First-principles data

Calculations on SiH2Cl2/Si-terminated Mo3Si(110) with an Mo precoverage of 17.7 nm⁻² (slab area 1.35 × 10⁻¹⁴ cm² per cell) with rev-vdW-DF2 (remark: an adsorbed state may be short-lived; it may split as it lands) yield a shortest bond from adsorbate Cl to surface Mo of 2.58 Å, a longest Cl-Si bond length within the adsorbate of 2.15 Å and a Si-H bond length within the adsorbate of 1.49 Å.